Simulation summary

PBEsol ΔSCF on HSE06 geometries run on Si3N4 on the polar faces of Al0.25Ga0.75N, N atom (bonded to 1 H at 1.01 Å and 2 Si at 1.68 to 1.72 Å; 3.6 Å from the defect's centre; 3.2 Å into the amorphous Si3N4 from the interface at the metal face (0001) of Al0.25Ga0.75N) at an N vacancy (charge +1; 3.4 Å into the amorphous Si3N4 from the interface at the metal face (0001) of Al0.25Ga0.75N) in a stack (remark: atoms' shifts narrowly missed their lab check; one small model of the interface; includes this model's interface dipole) finished: shift in the nitrogen 1s core-electron binding energy from its mean inside the pristine Al0.25Ga0.75N = 0.47 eV, initial-state (IS) core-level shift ΔE_IS of N 1s, with the mean binding energy inside the defect-free Al0.25Ga0.75N taken as zero = -0.55 eV, screening contribution to the N 1s core-level shift, referenced to the average inside the Al0.25Ga0.75N without the defect = 1.02 eV
r²SCAN run on amorphous indium zinc oxide with an atomic In:Zn ratio of 1:1, H atom (neighbours Zn at 1.88 Å (which has 4 O), In at 1.90 Å (4 O), Zn at 1.93 Å (4 O); nearest O at 2.83 and 2.84 Å) at an O vacancy holding one H (charge +1; as H on metal; the missing O was bonded to 1 In and 3 Zn; nearest metals Zn at 1.9 Å, In at 1.9 Å, Zn at 2.1 Å, Zn at 2.6 Å and Zn at 3.3 Å) (remark: such values missed their lab check, which had only other elements; a learned potential made the glass) finished: C_Q(²H) = -0.035 MHz, EFG asymmetry parameter η = 0.83
r²SCAN run on Σ41 (540)[001] symmetric tilt grain boundary in CsCl-type IrAl (remark: not checked against measurements; a lower structure may exist) finished: grain-boundary energy γ_GB = 1.274 J/m^2, excess volume per area, ΔV/A = 0.34 Å
HSE06 on r²SCAN geometries run on Sn-doped 4H-SiC (P6₃mc, 3.0×10²¹ cm⁻³, 6.25% of C sites substituted), neutral dopant in a periodic supercell, hexagonal site with 4 Si neighbors, undoped r2SCAN lattice parameters, 3m site symmetry, without SOC (remark: not checked against measurements; another form is close in energy, and other methods may prefer it; the doped cell is a semimetal) finished: calculated mean energy of the third-lowest impurity band in the gap (above the valence band edge) = 2.15 eV, calculated bottom of the third-lowest impurity band in the gap (above the valence band edge) = 1.49 eV, calculated top of the third-lowest impurity band in the gap (above the valence band edge) = 3.47 eV, filling of the third-lowest impurity band in the gap = 89 %, share on Sn of the third-lowest impurity band in the gap = 30 %, share on Sn's neighbors of the third-lowest impurity band in the gap = 25 %
r²SCAN+rVV10 run on atomic H adsorbed on amorphous SiO2 with 4.1 Si-CH3 per nm², coverage of 0.69 nm⁻² (remark: one small patch, and a learned potential made the glass; at best metastable, as a reacted form is lower in r2SCAN+rVV10) finished: surface preparation energy (distortion to the adsorption geometry) = 0.00 eV, interaction energy of the deformed adsorbate and surface = -0.09 eV, non-local dispersion part of the adsorption energy = -0.05 eV, zero-point vibrational energy difference upon adsorption = 0.04 eV, maximum harmonic frequency of the adsorbate = 319 cm-1
r²SCAN run on amorphous In-Ga-Zn oxide (In:Ga:Zn = 1:3:2), Ga atom (bonded to 4 O; 3.64 Å from the defect) at interstitial H (charge +1; as a hydroxyl; nearest metals Ga at 2.3 Å, Zn at 2.4 Å, Zn at 2.7 Å, Zn at 2.7 Å and Ga at 3.2 Å) (remark: such values missed their lab check; a learned potential made the glass) finished: ⁷¹Ga quadrupolar coupling constant C_Q = 20.9 MHz, EFG asymmetry parameter η = 0.27
LAK on r²SCAN geometries run on amorphous oxide with a metal composition of In:Ga:Zn = 1:2:1, metal with a share of the trapped electrons at interstitial H (charge -1; with two electrons trapped on metals) (remark: such values missed their lab check; a learned potential made the glass; some sites may ionize in a larger cell; some sites include a lasting rearrangement of the glass; most sites are probably less stable than at charge +1) finished: zinc-67 quadrupolar coupling magnitude C_Q averaged across 4 sites where the atom is zinc = 23.3 MHz, unsigned ⁶⁷Zn QCC (C_Q), min. over 4 Zn sites = 14.3 MHz, largest absolute ⁶⁷Zn NQCC (C_Q) of 4 sites with Zn in that position = 28.3 MHz, standard deviation (1σ) of the magnitude of the ⁶⁷Zn quadrupolar coupling constant C_Q over 4 Zn sites = 6.3 MHz
PBEsol on r²SCAN geometries run on amorphous LaAlO3 with one added Li atom, q = +1 e, averaged over the simulation cells (remark: not checked against measurements; a learned potential made the glass) finished: effective migration barrier over 10 Å, measured from the lowest site = 1.50 eV
ωB97M-V//ωB97X-D3(BJ) run on gaseous PtHF5 (remark: a species has a lower, rearranged form) finished: spin multiplicity of the ground state = 3
r²SCAN run on IGZO in R3m, Co_Zn finished: QTAIM charge of the Co atom with the defect in the +2 charge state = 1.77 e, QTAIM charge of the Co atom with the defect in the +1 charge state = 1.64 e, QTAIM charge of the Co atom with the defect in the 0 charge state = 1.32 e
ωB97X-D3(BJ) run on WCl6 + Si2H6 → WHCl5 + SiH3SiH2Cl ligand-exchange transition state in the gas phase, singlet-state reaction finished: d(W–Cl) of the breaking bond = 2.50 Å, Mayer bond order of the breaking W–Cl bond = 0.73, d(Si–H) of the breaking bond = 1.59 Å, Mayer bond order of the breaking Si–H bond = 0.43, r(W–H) for the bond being formed = 1.78 Å, W–H Mayer bond order (forming bond) = 0.43
LAK on r²SCAN geometries run on InP (F-43m) with Cd on 1.56% of the In sites (3.1×10²⁰ cm⁻³), periodic array of neutral dopants, at the undoped r2SCAN+rVV10 lattice, no spin-orbit coupling (remark: not checked against measurements) finished: free-hole density normalized to the dopant density (p/N_dop) = 1
harmonic transition-state theory on rev-vdW-DF2 run on the reaction cyclo[CH2CH2CHCHCH]* → CpH* + H* on Sc/Si-terminated ScSi(010) (axes c < a < b) (remark: this method missed its lab check on barriers; the barrier may be too low, as DFT didn't follow the whole path) finished: log10(k_f/s⁻¹) at 200 °C = 5.8, log10(k_f/s⁻¹) at 300 °C = 6.9, log10(k_f/s⁻¹) at 400 °C = 7.8, base-10 logarithm of the per-site reverse rate constant in s⁻¹ at 300 °C and unit coverages = 6.4
B3LYP-D4/C-PCM run on fourth transition state in the aqueous cleavage of the Si-N bond of Si(NH2)2F-NHSiH3 (a cluster model of silicon nitride) by water, 6 further explicit waters, in pure water, associative path; at this point: H transfer finished: Si–N distance to the leaving group = 1.882 Å, modulus of the imaginary frequency ω_i = 985 cm-1
ωB97M-V//r²SCAN+rVV10 run on 2,2,6,6-tetramethyl-3,5-heptanedione (enol) adsorbed on hydroxylated α-Al2O3(0001), with 15.3 bridging OH per nm², associative (non-dissociative) adsorption at 0.73 nm⁻² (remark: not checked against measurements) finished: E_slab+ads − E_slab − E_ads,free = -1.11 eV
HSE06 on r²SCAN geometries run on amorphous In-Ga-Zn oxide (In:Ga:Zn = 1:1:2), In atom (bonded to 5 O; 3.32 Å from the defect) at an O vacancy (charge +2; the missing O was bonded to 1 In and 3 Zn; nearest metals Zn at 2.0 Å, Zn at 2.0 Å, Zn at 2.3 Å, In at 2.4 Å and In at 3.3 Å) (remark: such values missed their lab check, which had only other elements; a learned potential made the glass; includes a lasting rearrangement of the glass; the sign means little, as η is near 1) finished: ¹¹⁵In quadrupolar coupling constant C_Q = -199 MHz
rev-vdW-DF2 run on Ir(111) with adsorbed CH2C(CH2)O finished: shortest C–Ir bond length between adsorbate and surface = 2.15 Å, shortest O–Ir bond length between adsorbate and surface = 2.07 Å, d_C–H of the adsorbed species = 1.09 Å, intra-adsorbate C–C bond length = 1.46 Å, d_C–O of the adsorbed species = 1.32 Å
LAK on r²SCAN geometries run on amorphous oxide with a metal composition of In:Ga:Zn = 2:3:1, Ga atom (bonded to 5 O; 4.00 Å from the defect) at an O vacancy (charge +2; the missing O was bonded to 1 In and 2 Ga; nearest metals Ga at 2.2 Å, In at 2.3 Å, Ga at 2.4 Å, Ga at 3.4 Å and Zn at 3.5 Å) (remark: such values missed their lab check; a learned potential made the glass) finished: ⁷¹Ga quadrupolar coupling constant C_Q = 24.7 MHz
PBEsol ΔSCF on HSE06 geometries run on SiO2 film on a relaxed Si0.5Ge0.5(001) substrate, O atom (bonded to 2 Si at 1.63 to 1.67 Å with an angle of 117°; 3.1 Å from the defect's centre; 0.4 Å into the amorphous SiO2 from the interface) at a Ge dangling bond (backed by two Si and one Ge) (charge +1; 1.7 Å into the Si0.5Ge0.5 from the interface) in a stack (remark: atoms' shifts narrowly missed their lab check; one small model of the interface; the alloy is an ordered stand-in; a final state kept from drawing electrons into an empty level) finished: O 1s CLS vs. mean BE inside defect-free a-SiO2 = -0.94 eV, initial-state (IS) core-level shift ΔE_IS of O 1s, with the mean binding energy inside the defect-free amorphous SiO2 taken as zero = 0.34 eV, ΔBE(O 1s), final-state component, w.r.t. avg. BE inside defect-free a-SiO2 = -1.28 eV
r²SCAN run on antipolar orthorhombic (Pbca) Hf0.5Zr0.5O2 with Al on 3.12% of the cation sites, Ga on 3.12% of the cation sites and compensating vacancies on 1.56% of the O sites, stress-free, one quasi-random Hf15Zr15AlGaO63 cell (remark: not checked against measurements) finished: E − E_Pca2_1 = 0.1 meV per formula unit
scalar-relativistic Hartree-Fock run on N–Rb pair (neutral atoms, isolated), lowest state found, referenced to the free atoms (remark: not checked against measurements) finished: interatomic potential energy U(r) at r = 0.45 Å = 768.7 eV, interatomic potential energy U(r) at r = 0.5 Å = 572.9 eV, interatomic potential energy U(r) at r = 0.6 Å = 338.3 eV, interatomic potential energy U(r) at r = 0.7 Å = 207.2 eV, interatomic potential energy U(r) at r = 0.8 Å = 126.2 eV, interatomic potential energy U(r) at r = 0.9 Å = 76.41 eV
B2GP-PLYP-D3(BJ)//ωB97X-D3(BJ) run on the gas-phase ion-pair formation e⁻ + BCl2(NH3) → BCl(NH3)⁺ + Cl⁻ + e⁻ (remark: not checked against measurements) finished: thermodynamic threshold (T = 0 K) = 7.27 eV
ωB97M-V/SMD//B3LYP-D4 run on the aqueous cleavage of the Si-O bond of SiH3-OH by H3PO4, 3 further explicit waters, etchant at 1 mol/L, associative path (remark: this method missed its lab check) finished: gas-phase electronic contribution to ΔG‡ at 25 °C = -32.9 kJ mol⁻¹, ΔΔG‡_solv (continuum model, 25 °C) = 37.4 kJ mol⁻¹, zero-point energy contribution to the Gibbs free energy of activation at 25 °C = 4.7 kJ mol⁻¹, thermal contribution to the activation enthalpy (excluding zero-point energy) at 25 °C = -4.3 kJ mol⁻¹, contribution of the entropy of activation to ΔG‡ at 25 °C (−TΔS‡) = 55.3 kJ mol⁻¹
r²SCAN run on ZB indium monophosphide, C_P, charge -1, Td symmetry, atom: the defect's C, with 4 In as neighbours finished: largest eigenvalue of the on-site force-constant matrix (all other atoms held fixed) = 11.7 eV/Å², on-site IFC (intermediate axis, other atoms fixed) = 11.7 eV/Å², smallest eigenvalue of the on-site force-constant matrix with all other atoms held fixed = 11.7 eV/Å²